Computed values

[r²SCAN] trigonal SnSi2Ge3 (P3m1, No. 156), +1% uniaxial strain along [0001]: strain energy Es = 1.106 meV per atom, uniaxial normal stress (compression negative) = 1.496 GPa
[PBE] GeSi7 (I-42m), -0.5% biaxial strain in the (001) plane: strain energy Es = 0.541 meV per atom, average in-plane stress (tensile positive) = -0.819 GPa
[PET-OMat-S+D3(BJ) (machine-learned potential)] monoclinic CsReN2F2 (C2/c, No. 15), -2% uniaxial strain along [100] (remark: doubtful: it relaxed to a cell whose proportions differ from the given one's by over 8%): strain energy Es = 0.597 meV per atom, uniaxial normal stress (compression negative) = -0.711 GPa
[LDA] layered LiCoO2 (R-3m), +4.5% uniaxial strain along [0001], other dimensions held: strain energy Es = 10.34 meV per atom, uniaxial normal stress (compression negative) = 9.370 GPa
[SCAN] wurtzite MgTe, +1% biaxial strain in the (11-20) plane: strain energy Es = 1.195 meV per atom, average in-plane stress (tensile positive) = 0.594 GPa
[PBEsol] vacancy-ordered double perovskite Cs2TeCl6 (Fm-3m), -1% biaxial strain in the (001) plane: strain energy Es = 0.541 meV per atom, average in-plane stress (tensile positive) = -0.208 GPa
[PBE+D3(BJ)] trigonal Hf2TiSe6 (P-3m1, No. 164), +0.8% biaxial strain in the (11-20) plane: strain energy Es = 0.664 meV per atom, average in-plane stress (tensile positive) = 0.665 GPa
[PBE] cubic Cs3AlF6 (Fm-3m, No. 225), -1% uniaxial strain along [111]: strain energy Es = 0.026 meV per atom, uniaxial normal stress (compression negative) = -0.148 GPa
[MACE-MPA-0 (machine-learned potential)] Mg4ReN4 (P-43m), +3% biaxial strain in the (001) plane: strain energy Es = 13.11 meV per atom, average in-plane stress (tensile positive) = 4.844 GPa
[SevenNet-l3i5 (machine-learned potential)] In2GaSb3 (P3m1), +1.5% biaxial strain in the (10-10) plane: strain energy Es = 2.652 meV per atom, average in-plane stress (tensile positive) = 0.820 GPa
[PBE] tetragonal RbBa4Sb3O (I4/mcm, No. 140), -1% biaxial strain in the (001) plane: strain energy Es = 1.310 meV per atom, average in-plane stress (tensile positive) = -0.514 GPa
[SevenNet-0 (machine-learned potential)] tetragonal KLi2AuO2 (I4mm, No. 107), +1.5% uniaxial strain along [110], other dimensions held: strain energy Es = 0.893 meV per atom, uniaxial normal stress (compression negative) = 1.245 GPa
[PBEsol] tetragonal SrC2, +3% uniaxial strain along [110], other dimensions held: strain energy Es = 4.694 meV per atom, uniaxial normal stress (compression negative) = 2.557 GPa
[MACE-MPA-0 (machine-learned potential)] orthorhombic AuCuSn8 (C222, No. 21), +1% uniaxial strain along [100]: strain energy Es = 0.299 meV per atom, uniaxial normal stress (compression negative) = 0.375 GPa
[PET-OMAD-S (machine-learned potential)] GeSe, 2D form, +1% biaxial strain in its plane: strain energy Es = 1.579 meV per atom, mean normal membrane stress (tension positive) = 0.611 N/m
[WC] ordered W0.5Mo0.5Se2, 2D form, +3% biaxial strain in its plane: strain energy Es = 23.20 meV per atom, mean normal membrane stress (tension positive) = 3.909 N/m
[PBEsol] rhombohedral Li2HfMoO6 (R3, No. 146), -1% uniaxial strain along [0001]: strain energy Es = 0.722 meV per atom, uniaxial normal stress (compression negative) = -1.967 GPa
[MACE-MPA-0 (machine-learned potential)] rhombohedral Sc2PbSnO6 (R3, No. 146), +4.5% shear strain between [1-100] and [11-20]: strain energy Es = 4.953 meV per atom, stress in shear = 2.618 GPa
[optB88-vdW] orthorhombic Pb3S2Se (Immm, No. 71), -1.5% uniaxial strain along [100]: strain energy Es = 1.208 meV per atom, uniaxial normal stress (compression negative) = -0.907 GPa
[r²SCAN] zircon-type ZrSiO4, -4.5% uniaxial strain along [110]: strain energy Es = 11.09 meV per atom, uniaxial normal stress (compression negative) = -7.082 GPa
[MACE-MPA-0 (machine-learned potential)] Ni2GeSi (Pmc21), -1.2% biaxial strain in the (001) plane: strain energy Es = 2.136 meV per atom, average in-plane stress (tensile positive) = -2.232 GPa
[EDIP (force field)] SiC (P3m1), +1.2% biaxial strain in the (10-10) plane: strain energy Es = 4.495 meV per atom, average in-plane stress (tensile positive) = 5.698 GPa
[MACE-MPA-0 (machine-learned potential)] β-MnO2, +2% uniaxial strain along [001]: strain energy Es = 3.344 meV per atom, uniaxial normal stress (compression negative) = 5.444 GPa
[SevenNet-l3i5 (machine-learned potential)] rhombohedral Co2PdNi2 (R-3m, No. 166), -1% biaxial strain in the (0001) plane: strain energy Es = 3.062 meV per atom, average in-plane stress (tensile positive) = -4.272 GPa